gaseous ReO(OH), name: hydroxooxorhenium | binary-encounter-Bethe (BEB) theory on G0W0 levels//ωB97X-D3(BJ) (remark: not checked against measurements) | Maxwellian-averaged ionization rate coefficient at an electron temperature of 2 eV 4.8e-16 m³/s | Maxwellian-averaged ionization rate coefficient at an electron temperature of 3 eV 3e-15 m³/s | Maxwellian-averaged ionization rate coefficient at an electron temperature of 5 eV 1.6e-14 m³/s | Maxwellian-averaged ionization rate coefficient at an electron temperature of 10 eV 7.1e-14 m³/s
gaseous LaCl2(NMe2), name: dichloro(dimethylamido)lanthanum | binary-encounter-Bethe (BEB) theory on G0W0 levels//ωB97X-D3(BJ) (remark: not checked against measurements) | Maxwellian-averaged ionization rate coefficient at an electron temperature of 2 eV 7.3e-16 m³/s | Maxwellian-averaged ionization rate coefficient at an electron temperature of 3 eV 5.5e-15 m³/s | Maxwellian-averaged ionization rate coefficient at an electron temperature of 5 eV 3.4e-14 m³/s | Maxwellian-averaged ionization rate coefficient at an electron temperature of 10 eV 1.6e-13 m³/s
gaseous HfCpH2, name: (cyclopentadienyl)dihydridohafnium | binary-encounter-Bethe (BEB) theory on G0W0 levels//ωB97X-D3(BJ) (remark: not checked against measurements) | Maxwellian-averaged ionization rate coefficient at an electron temperature of 2 eV 1.3e-15 m³/s | Maxwellian-averaged ionization rate coefficient at an electron temperature of 3 eV 7.3e-15 m³/s | Maxwellian-averaged ionization rate coefficient at an electron temperature of 5 eV 3.6e-14 m³/s | Maxwellian-averaged ionization rate coefficient at an electron temperature of 10 eV 1.5e-13 m³/s
gaseous Ru(CO)3(NMe3), name: tricarbonyl(trimethylamine)ruthenium | binary-encounter-Bethe (BEB) theory on G0W0 levels//ωB97X-D3(BJ) (remark: not checked against measurements) | Maxwellian-averaged ionization rate coefficient at an electron temperature of 2 eV 1.4e-15 m³/s | Maxwellian-averaged ionization rate coefficient at an electron temperature of 3 eV 8e-15 m³/s | Maxwellian-averaged ionization rate coefficient at an electron temperature of 5 eV 4.1e-14 m³/s | Maxwellian-averaged ionization rate coefficient at an electron temperature of 10 eV 1.9e-13 m³/s
gaseous VBr4, name: vanadium tetrabromide | binary-encounter-Bethe (BEB) theory on Hartree-Fock orbitals with an ωB97M-V threshold (remark: not checked against measurements; its ionization threshold is unsure) | Maxwellian-averaged ionization rate coefficient at an electron temperature of 2 eV 3.6e-16 m³/s | Maxwellian-averaged ionization rate coefficient at an electron temperature of 3 eV 3.5e-15 m³/s | Maxwellian-averaged ionization rate coefficient at an electron temperature of 5 eV 2.5e-14 m³/s
gaseous SiN, name: silicon mononitride | binary-encounter-Bethe (BEB) theory on G0W0 levels//ωB97X-D3(BJ) (remark: not checked against measurements) | Maxwellian-averaged ionization rate coefficient at an electron temperature of 2 eV 1.8e-16 m³/s | Maxwellian-averaged ionization rate coefficient at an electron temperature of 3 eV 1.5e-15 m³/s | Maxwellian-averaged ionization rate coefficient at an electron temperature of 5 eV 9.1e-15 m³/s | Maxwellian-averaged ionization rate coefficient at an electron temperature of 10 eV 4.3e-14 m³/s
gaseous WCl3Br2, name: dibromotrichlorotungsten | binary-encounter-Bethe (BEB) theory on G0W0 levels//ωB97X-D3(BJ) (remark: not checked against measurements) | Maxwellian-averaged ionization rate coefficient at an electron temperature of 2 eV 6.4e-16 m³/s | Maxwellian-averaged ionization rate coefficient at an electron temperature of 3 eV 5.5e-15 m³/s | Maxwellian-averaged ionization rate coefficient at an electron temperature of 5 eV 3.6e-14 m³/s | Maxwellian-averaged ionization rate coefficient at an electron temperature of 10 eV 1.8e-13 m³/s
gaseous GeH3(vinyl), name: vinylgermane | binary-encounter-Bethe (BEB) theory on G0W0 levels//ωB97X-D3(BJ) (remark: not checked against measurements) | Maxwellian-averaged ionization rate coefficient at an electron temperature of 2 eV 2.3e-16 m³/s | Maxwellian-averaged ionization rate coefficient at an electron temperature of 3 eV 2.1e-15 m³/s | Maxwellian-averaged ionization rate coefficient at an electron temperature of 5 eV 1.4e-14 m³/s | Maxwellian-averaged ionization rate coefficient at an electron temperature of 10 eV 7.4e-14 m³/s
gaseous MoHF, name: fluorohydridomolybdenum | binary-encounter-Bethe (BEB) theory on G0W0 levels//ωB97X-D3(BJ) (remark: not checked against measurements) | Maxwellian-averaged ionization rate coefficient at an electron temperature of 2 eV 3.9e-16 m³/s | Maxwellian-averaged ionization rate coefficient at an electron temperature of 3 eV 2.6e-15 m³/s | Maxwellian-averaged ionization rate coefficient at an electron temperature of 5 eV 1.4e-14 m³/s | Maxwellian-averaged ionization rate coefficient at an electron temperature of 10 eV 6.1e-14 m³/s
gaseous TaCl2(OEt), name: dichloro(ethoxo)tantalum | binary-encounter-Bethe (BEB) theory on G0W0 levels//ωB97X-D3(BJ) (remark: not checked against measurements; spin-contaminated) | Maxwellian-averaged ionization rate coefficient at an electron temperature of 2 eV 1.4e-15 m³/s | Maxwellian-averaged ionization rate coefficient at an electron temperature of 3 eV 7.2e-15 m³/s | Maxwellian-averaged ionization rate coefficient at an electron temperature of 5 eV 3.5e-14 m³/s | Maxwellian-averaged ionization rate coefficient at an electron temperature of 10 eV 1.5e-13 m³/s
gaseous IrCl3Br, name: bromotrichloroiridium | binary-encounter-Bethe (BEB) theory on G0W0 levels//ωB97X-D3(BJ) (remark: not checked against measurements; a ground state's spin is unsure) | Maxwellian-averaged ionization rate coefficient at an electron temperature of 2 eV 4.7e-16 m³/s | Maxwellian-averaged ionization rate coefficient at an electron temperature of 3 eV 4.2e-15 m³/s | Maxwellian-averaged ionization rate coefficient at an electron temperature of 5 eV 2.9e-14 m³/s | Maxwellian-averaged ionization rate coefficient at an electron temperature of 10 eV 1.5e-13 m³/s
gaseous SiH(OEt), name: ethoxohydridosilicon | binary-encounter-Bethe (BEB) theory on G0W0 levels//ωB97X-D3(BJ) (remark: not checked against measurements) | Maxwellian-averaged ionization rate coefficient at an electron temperature of 2 eV 4e-16 m³/s | Maxwellian-averaged ionization rate coefficient at an electron temperature of 3 eV 2.9e-15 m³/s | Maxwellian-averaged ionization rate coefficient at an electron temperature of 5 eV 1.7e-14 m³/s | Maxwellian-averaged ionization rate coefficient at an electron temperature of 10 eV 8.3e-14 m³/s
gaseous Te(iPr)2, name: diisopropyltellurium | binary-encounter-Bethe (BEB) theory on G0W0 levels//ωB97X-D3(BJ) (remark: not checked against measurements) | Maxwellian-averaged ionization rate coefficient at an electron temperature of 2 eV 1.5e-15 m³/s | Maxwellian-averaged ionization rate coefficient at an electron temperature of 3 eV 8.4e-15 m³/s | Maxwellian-averaged ionization rate coefficient at an electron temperature of 5 eV 4.3e-14 m³/s | Maxwellian-averaged ionization rate coefficient at an electron temperature of 10 eV 1.9e-13 m³/s
gaseous Cr(C2H4)(CO)5, name: pentacarbonyl(ethylene)chromium | binary-encounter-Bethe (BEB) theory on Hartree-Fock orbitals with an ωB97M-V threshold (remark: not checked against measurements; its ionization threshold is unsure) | Maxwellian-averaged ionization rate coefficient at an electron temperature of 2 eV 5.3e-16 m³/s | Maxwellian-averaged ionization rate coefficient at an electron temperature of 3 eV 3.4e-15 m³/s | Maxwellian-averaged ionization rate coefficient at an electron temperature of 5 eV 2e-14 m³/s | Maxwellian-averaged ionization rate coefficient at an electron temperature of 10 eV 1.1e-13 m³/s
gaseous GaMe2(vinyl), name: dimethyl(vinyl)gallium | binary-encounter-Bethe (BEB) theory on Hartree-Fock orbitals with an ωB97M-V threshold (remark: not checked against measurements) | Maxwellian-averaged ionization rate coefficient at an electron temperature of 2 eV 4.4e-16 m³/s | Maxwellian-averaged ionization rate coefficient at an electron temperature of 3 eV 3.3e-15 m³/s
gaseous LaCl2(NCO), name: dichloro(isocyanato)lanthanum | binary-encounter-Bethe (BEB) theory on G0W0 levels//ωB97X-D3(BJ) (remark: not checked against measurements) | Maxwellian-averaged ionization rate coefficient at an electron temperature of 2 eV 3.6e-16 m³/s | Maxwellian-averaged ionization rate coefficient at an electron temperature of 3 eV 3.4e-15 m³/s | Maxwellian-averaged ionization rate coefficient at an electron temperature of 5 eV 2.3e-14 m³/s | Maxwellian-averaged ionization rate coefficient at an electron temperature of 10 eV 1.2e-13 m³/s
gaseous As(OMe), name: methoxoarsenic | binary-encounter-Bethe (BEB) theory on G0W0 levels//ωB97X-D3(BJ) (remark: not checked against measurements) | Maxwellian-averaged ionization rate coefficient at an electron temperature of 2 eV 4.3e-16 m³/s | Maxwellian-averaged ionization rate coefficient at an electron temperature of 3 eV 2.7e-15 m³/s | Maxwellian-averaged ionization rate coefficient at an electron temperature of 5 eV 1.5e-14 m³/s | Maxwellian-averaged ionization rate coefficient at an electron temperature of 10 eV 6.7e-14 m³/s
gaseous SnCl2, name: tin dichloride | binary-encounter-Bethe (BEB) theory on G0W0 levels//ωB97X-D3(BJ) (remark: not checked against measurements) | Maxwellian-averaged ionization rate coefficient at an electron temperature of 2 eV 3.3e-16 m³/s | Maxwellian-averaged ionization rate coefficient at an electron temperature of 3 eV 2.8e-15 m³/s | Maxwellian-averaged ionization rate coefficient at an electron temperature of 5 eV 1.8e-14 m³/s | Maxwellian-averaged ionization rate coefficient at an electron temperature of 10 eV 9e-14 m³/s
gaseous SbCl2(SMe), name: dichloro(methanethiolato)antimony | binary-encounter-Bethe (BEB) theory on Hartree-Fock orbitals with an ωB97M-V threshold (remark: not checked against measurements) | Maxwellian-averaged ionization rate coefficient at an electron temperature of 2 eV 4.8e-16 m³/s | Maxwellian-averaged ionization rate coefficient at an electron temperature of 3 eV 3.9e-15 m³/s
gaseous Si(SH)3, name: tris(sulfanyl)silicon | binary-encounter-Bethe (BEB) theory on G0W0 levels//ωB97X-D3(BJ) (remark: not checked against measurements) | Maxwellian-averaged ionization rate coefficient at an electron temperature of 2 eV 7.7e-16 m³/s | Maxwellian-averaged ionization rate coefficient at an electron temperature of 3 eV 5.3e-15 m³/s | Maxwellian-averaged ionization rate coefficient at an electron temperature of 5 eV 3e-14 m³/s | Maxwellian-averaged ionization rate coefficient at an electron temperature of 10 eV 1.4e-13 m³/s
gaseous TiH3Cl, name: chlorotrihydridotitanium | binary-encounter-Bethe (BEB) theory on G0W0 levels//ωB97X-D3(BJ) (remark: not checked against measurements) | Maxwellian-averaged ionization rate coefficient at an electron temperature of 2 eV 1.7e-16 m³/s | Maxwellian-averaged ionization rate coefficient at an electron temperature of 3 eV 1.7e-15 m³/s | Maxwellian-averaged ionization rate coefficient at an electron temperature of 5 eV 1.2e-14 m³/s | Maxwellian-averaged ionization rate coefficient at an electron temperature of 10 eV 6.2e-14 m³/s
gaseous Fe(CO)4(CNMe), name: tetracarbonyl(methyl isocyanide)iron | binary-encounter-Bethe (BEB) theory on G0W0 levels//ωB97X-D3(BJ) (remark: not checked against measurements) | Maxwellian-averaged ionization rate coefficient at an electron temperature of 2 eV 7.4e-16 m³/s | Maxwellian-averaged ionization rate coefficient at an electron temperature of 3 eV 4.5e-15 m³/s | Maxwellian-averaged ionization rate coefficient at an electron temperature of 5 eV 2.6e-14 m³/s | Maxwellian-averaged ionization rate coefficient at an electron temperature of 10 eV 1.4e-13 m³/s
gaseous Nb(NH2)2, name: diamidoniobium | binary-encounter-Bethe (BEB) theory on G0W0 levels//ωB97X-D3(BJ) (remark: not checked against measurements) | Maxwellian-averaged ionization rate coefficient at an electron temperature of 2 eV 1.7e-15 m³/s | Maxwellian-averaged ionization rate coefficient at an electron temperature of 3 eV 8.1e-15 m³/s | Maxwellian-averaged ionization rate coefficient at an electron temperature of 5 eV 3.3e-14 m³/s | Maxwellian-averaged ionization rate coefficient at an electron temperature of 10 eV 1.2e-13 m³/s
gaseous LuF3, name: lutetium trifluoride | binary-encounter-Bethe (BEB) theory on G0W0 levels//ωB97X-D3(BJ) (remark: not checked against measurements) | Maxwellian-averaged ionization rate coefficient at an electron temperature of 2 eV 3.3e-17 m³/s | Maxwellian-averaged ionization rate coefficient at an electron temperature of 3 eV 4.8e-16 m³/s | Maxwellian-averaged ionization rate coefficient at an electron temperature of 5 eV 4.8e-15 m³/s | Maxwellian-averaged ionization rate coefficient at an electron temperature of 10 eV 3.4e-14 m³/s
gaseous CF3CH2CH3, name: 1,1,1-trifluoropropane | binary-encounter-Bethe (BEB) theory on Hartree-Fock orbitals with an ωB97M-V threshold (remark: not checked against measurements) | Maxwellian-averaged ionization rate coefficient at an electron temperature of 2 eV 3.4e-17 m³/s | Maxwellian-averaged ionization rate coefficient at an electron temperature of 3 eV 4.9e-16 m³/s | Maxwellian-averaged ionization rate coefficient at an electron temperature of 5 eV 5.2e-15 m³/s
gaseous TaCl4(O2CH), name: tetrachloro(formato)tantalum | binary-encounter-Bethe (BEB) theory on G0W0 levels//ωB97X-D3(BJ) (remark: not checked against measurements) | Maxwellian-averaged ionization rate coefficient at an electron temperature of 2 eV 3.2e-16 m³/s | Maxwellian-averaged ionization rate coefficient at an electron temperature of 3 eV 3.4e-15 m³/s | Maxwellian-averaged ionization rate coefficient at an electron temperature of 5 eV 2.6e-14 m³/s | Maxwellian-averaged ionization rate coefficient at an electron temperature of 10 eV 1.5e-13 m³/s
gaseous LaCl3(thf), name: trichloro(tetrahydrofuran)lanthanum | binary-encounter-Bethe (BEB) theory on G0W0 levels//ωB97X-D3(BJ) (remark: not checked against measurements) | Maxwellian-averaged ionization rate coefficient at an electron temperature of 2 eV 6.5e-16 m³/s | Maxwellian-averaged ionization rate coefficient at an electron temperature of 3 eV 5.8e-15 m³/s | Maxwellian-averaged ionization rate coefficient at an electron temperature of 5 eV 3.8e-14 m³/s | Maxwellian-averaged ionization rate coefficient at an electron temperature of 10 eV 2e-13 m³/s
gaseous Ru(CO)2(NH3), name: amminedicarbonylruthenium | binary-encounter-Bethe (BEB) theory on G0W0 levels//ωB97X-D3(BJ) (remark: not checked against measurements) | Maxwellian-averaged ionization rate coefficient at an electron temperature of 2 eV 1.8e-15 m³/s | Maxwellian-averaged ionization rate coefficient at an electron temperature of 3 eV 8.6e-15 m³/s | Maxwellian-averaged ionization rate coefficient at an electron temperature of 5 eV 3.7e-14 m³/s | Maxwellian-averaged ionization rate coefficient at an electron temperature of 10 eV 1.4e-13 m³/s
gaseous NiClBr, name: bromochloronickel | binary-encounter-Bethe (BEB) theory on Hartree-Fock orbitals with an ωB97M-V threshold (remark: not checked against measurements) | Maxwellian-averaged ionization rate coefficient at an electron temperature of 2 eV 1.8e-16 m³/s | Maxwellian-averaged ionization rate coefficient at an electron temperature of 3 eV 1.8e-15 m³/s
gaseous RhI4, name: rhodium tetraiodide | binary-encounter-Bethe (BEB) theory on G0W0 levels//ωB97X-D3(BJ) (remark: not checked against measurements) | Maxwellian-averaged ionization rate coefficient at an electron temperature of 2 eV 1.8e-15 m³/s | Maxwellian-averaged ionization rate coefficient at an electron temperature of 3 eV 1.2e-14 m³/s | Maxwellian-averaged ionization rate coefficient at an electron temperature of 5 eV 6.2e-14 m³/s | Maxwellian-averaged ionization rate coefficient at an electron temperature of 10 eV 2.6e-13 m³/s
gaseous Cu(NH3), name: amminecopper | binary-encounter-Bethe (BEB) theory on G0W0 levels//ωB97X-D3(BJ) (remark: not checked against measurements) | Maxwellian-averaged ionization rate coefficient at an electron temperature of 2 eV 2.1e-15 m³/s | Maxwellian-averaged ionization rate coefficient at an electron temperature of 3 eV 7.7e-15 m³/s | Maxwellian-averaged ionization rate coefficient at an electron temperature of 5 eV 2.6e-14 m³/s | Maxwellian-averaged ionization rate coefficient at an electron temperature of 10 eV 8.5e-14 m³/s
gaseous PtOCl2, name: dichlorooxoplatinum | binary-encounter-Bethe (BEB) theory on G0W0 levels//ωB97X-D3(BJ) (remark: not checked against measurements; a ground state's spin is unsure) | Maxwellian-averaged ionization rate coefficient at an electron temperature of 2 eV 2.4e-16 m³/s | Maxwellian-averaged ionization rate coefficient at an electron temperature of 3 eV 2.3e-15 m³/s | Maxwellian-averaged ionization rate coefficient at an electron temperature of 5 eV 1.7e-14 m³/s | Maxwellian-averaged ionization rate coefficient at an electron temperature of 10 eV 9.2e-14 m³/s